Calculated properties

* rhombohedral BiI3 [R-3]: an optimally tuned hybrid with spin-orbit coupling calculated bandgap energy 2.2 eV [experiment: band gap 1.7 eV (direct)]
* LiTl2InF6 [Fm-3m]: DD-r2SCANH with spin-orbit coupling calculated bandgap energy 6.7 eV